When AlMo6Sn [Pm-3, no. 200] is calculated with DFT (r2SCAN), the calculated density is 9.418 g/cc, the nearest-neighbor distance averaged over all atoms is 2.545 Å, the unit-cell parameter a is 5.029 Å, the mean nearest-neighbour (NN) distance of tin for a coordination number of 12 is 2.824 Å and the mean nearest-neighbour (NN) distance of aluminum for a coordination number of 12 is 2.798 Å. When Ca4IrLa4Ru [I4/mmm, no. 139] ((001) in-plane biaxial strain of +1%) is calculated with hybrid DFT (HSE06), the electronic DOS in a window of about ±0.2 eV centered on the Fermi energy is 0.618 states/eV per atom, the energy difference ΔE with respect to the unstrained lattice is 1.843 meV per atom and the average of the two in-plane principal stresses (tension taken as positive) is 0.823 GPa.